[HSE06] ZnSc4Ga2GeS12 in P21: calculated band gap with spin-orbit coupling = 2.72 eV
[r²SCAN] YMnB₂ in Pnma: largest atomic moment = 2.96 μB, magnetisation = 0.00 T, size of the spin polarisation at Fermi level = 0.00 %, lead of parallel spins over the best other order = -17 meV per magnetic atom
[r²SCAN] Ti₅Pt₂B₈ in Pmmm: energy of formation = -1.05 eV per atom
[Boltzmann equation in PET-MAD, on a structure that the potential relaxed and DFT didn't] NaReN2 in P-6m2, temperature: 300: mean lattice thermal conductivity at 300 K by the Boltzmann equation in a learned potential = 75.85 W/(m K), lattice thermal conductivity in its best direction at 300 K by the Boltzmann equation in a learned potential = 107.38 W/(m K), lattice thermal conductivity in its worst direction at 300 K by the Boltzmann equation in a learned potential = 12.81 W/(m K), ratio of the best direction's lattice thermal conductivity to the worst's at 300 K by the Boltzmann equation in a learned potential = 8.38, mean lattice thermal conductivity with one isotope of each element at 300 K by the Boltzmann equation in a learned potential = 78.01 W/(m K), mean width of the phonons, as a share of their frequency, at 300 K by the Boltzmann equation in a learned potential = 0.50 %
[r²SCAN] LaCoAl in P4/nmm, (001)-oriented surface: work function = 2.35 eV
[r²SCAN] B₁₀O₉N₄ in P-62m: net moment = 0.00 μB per atom
[r²SCAN] K₂Ir₃Ge₂As in Cmcm, (010)-oriented surface: work function = 1.64 eV
[HSE06] LiAg2CeF6 in Fm-3m (remark: the magnetic order is undecided): largest atomic moment = 0.90 μB, magnetisation = 0.08 T, lead of parallel spins over the best other order = 0.0 meV per magnetic atom